Crystal & Symmetry & Case & Method & Result \\
\hline
Ga2PAs & P3m1 & (11-20) surface, 7.8 Å film & GGA-PBEsol & electron affinity 3.9 eV \\
In$_2$NP(11$\bar{2}$0) slab & P3m1 & d$_{slab}$ = 7.6 Å & PBE+D3(BJ) & theoretical smallest direct gap 0.707 eV \\
Ta$_2$NbN$_3$(10$\bar{1}$0) slab & P$\bar{6}$2m & d$_{slab}$ = 9.0 Å & optB88-vdW & density of states within about 0.2 eV of the Fermi level 0.501 states/eV per atom \\
CsTlP$_2$S$_6$(100) slab & Imm2 & d$_{slab}$ = 7.1 Å & GGA-PBEsol & ionization potential 5.7 eV \\